We ran transition-state theory on rev-vdW-DF2//r2SCAN+rVV10 on bis(ethylbenzene)molybdenum adsorbed on a full inhibitor layer of acetic acid (bound by AcOH + OH* → C2H3O2* + H2O; 3.4 per nm²), less one molecule per cell, on a-SiO$_{2}$ with a surface OH coverage of 4.1 per nm² (1.45 nm² slab cell, gas phase at 10 Pa) (remark: not checked against measurements; a structure isn't fully relaxed; one patch of a glass that a learned potential made; the slab has a lower form; with estimated vibrations) and found that its log10 of the equilibrium fractional coverage by the intact molecule, ignoring reactions (250 °C) is -9.9. When H2 adsorbed on a full inhibitor layer of 3-hexyne (bound by hexyne → C6H9* + ½ H2; 3.2 per nm²) on bare Ru(0001) (1.57 nm² cell, gas at 10 Pa) is calculated with transition-state theory on optB88-vdW//r2SCAN+rVV10 (remark: r2SCAN+rVV10 missed its lab check on layers' densities and losses), the log10 of the equilibrium fractional coverage by the intact molecule, ignoring reactions (250 °C) is -6.5. When bis(ethylcyclopentadienyl)ruthenium adsorbed on a full inhibitor layer of methanethiol (bound by MeSH → CH3S* + ½ H2; 6.2 per nm²) on clean TiN(100) (1.78 nm² slab cell, gas phase at 10 Pa) is calculated with transition-state theory on r2SCAN+rVV10 (remark: not checked against measurements; with estimated vibrations), the log10 of the equilibrium fractional coverage by the intact molecule, ignoring reactions (250 °C) is -7.8. We ran transition-state theory on rev-vdW-DF2//r2SCAN+rVV10 on HfCl4 adsorbed on a full inhibitor layer of trimethoxy(phenyl)silane (bound by SiPh(OMe)3 + H* → SiC8H11O2* + CH4O; 2.5 per nm²), less one molecule per cell, on a-HfO$_{2}$ with a surface OH coverage of 6.7 per nm² (1.19 nm² slab cell, gas phase at 10 Pa) (remark: not checked against measurements; one patch of a glass that a learned potential made; the reference layer relaxed to a lower form; with estimated vibrations) and found that its log10 of the equilibrium fractional coverage by the intact molecule, ignoring reactions (250 °C) is 0.0. When tricarbonyl(trimethylenemethane)ruthenium adsorbed on a full inhibitor layer of butylamine (bound by BuNH2 → C4H10N* + ½ H2; 6.1 per nm²) on bare Cu(111) (1.48 nm² cell, gas at 10 Pa) is calculated with transition-state theory on r2SCAN+rVV10 (remark: not checked against measurements; with estimated vibrations), the log10 of the equilibrium fractional coverage by the intact molecule, ignoring reactions (250 °C) is -11.4. When Mo(CO)6 adsorbed on a full inhibitor layer of butylphosphonic acid (bound by BuPO3H2 → PC4H10O3* + ½ H2; 5.4 per nm²), less one molecule per cell, on bare W(110) (1.48 nm² cell, gas at 10 Pa) is calculated with transition-state theory on rev-vdW-DF2//r2SCAN+rVV10 (remark: not checked against measurements; the reference layer relaxed to a lower form; with estimated vibrations), the log10 of the equilibrium fractional coverage by the intact molecule, ignoring reactions (250 °C) is -9.1. We ran transition-state theory on optB88-vdW//r2SCAN+rVV10 on tricarbonyl(trimethylenemethane)ruthenium adsorbed on a full inhibitor layer of ethanol (bound by EtOH → C2H5O* + ½ H2; 5.4 per nm²), less one molecule per cell, on clean Co(0001) (1.47 nm² slab cell, gas phase at 10 Pa) (remark: not checked against measurements; the reference layer relaxed to a lower form; with estimated vibrations) and found that its log10 of the equilibrium fractional coverage by the intact molecule, ignoring reactions (250 °C) is -8.3. When AsH3 adsorbed on amorphous Si3N4 with 4.3 NH2 and 4.3 NH per nm² (1.16 nm² cell, gas at 10 Pa) is calculated with transition-state theory on r2SCAN+rVV10 (remark: not checked against measurements; one patch of a glass that a learned potential made; the slab has a lower form), the log10 of the equilibrium fractional coverage by the intact molecule, ignoring reactions (250 °C) is -7.8. When MoOF4 adsorbed on a full inhibitor layer of bis(dimethylamino)dimethylsilane (bound by SiMe2(NMe2)2 + H* → SiC4H12N* + C2H7N; 1.8 per nm²) on a-Al$_{2}$O$_{3}$ with a surface OH coverage of 7.2 per nm² (1.11 nm² slab cell, gas phase at 10 Pa) is calculated with transition-state theory on HSE06-D3(BJ)//r2SCAN+rVV10 (remark: not checked against measurements; one patch of a glass that a learned potential made; the slab has a lower form; with estimated vibrations), the log10 of the equilibrium fractional coverage by the intact molecule, ignoring reactions (400 °C) is -3.5. We ran transition-state theory on rev-vdW-DF2//r2SCAN+rVV10 on bis(ethylcyclopentadienyl)ruthenium adsorbed on a full inhibitor layer of ethanol (bound by EtOH + OH* → C2H5O* + H2O; 4.7 per nm²) on a-Ta$_{2}$O$_{5}$ with a surface OH coverage of 4.7 per nm² (1.27 nm² slab cell, gas phase at 10 Pa) (remark: not checked against measurements; one patch of a glass that a learned potential made; the slab has a lower form; with estimated vibrations) and found that its log10 of the equilibrium fractional coverage by the intact molecule, ignoring reactions (250 °C) is -9.8. When Mo(C6H6)2 adsorbed on a full inhibitor layer of butanethiol (bound by BuSH → C4H9S* + ½ H2; 5.9 per nm²) on bare Mo(110) (1.54 nm² cell, gas at 10 Pa) is calculated with transition-state theory on rev-vdW-DF2//r2SCAN+rVV10 (remark: not checked against measurements; a structure isn't fully relaxed; with estimated vibrations), the log10 of the equilibrium fractional coverage by the intact molecule, ignoring reactions (250 °C) is -10.9.